At the r2SCAN+rVV10 level, a free-standing ZrO2 slab (parent phase: polar orthorhombic Pca21, orientation: (001), cation layers: 6) (polar axis along c, under +1.5% biaxial strain, 1 OH⁻ adsorbed on the positive surface and 1 H⁺ on the negative surface per 27 Å² cell) (remark: not checked against measurements) shows an avg. bond length (cation layer no. 1 from the +P surface) of 2.099 Å, an avg. bond length (cation layer no. 2 from the +P surface) of 2.165 Å, an avg. bond length (cation layer no. 3 from the +P surface) of 2.161 Å, an avg. bond length (cation layer no. 4 from the +P surface) of 2.161 Å, an avg. bond length (cation layer no. 5 from the +P surface) of 2.155 Å and an avg. bond length (cation layer no. 6 from the +P surface) of 2.119 Å.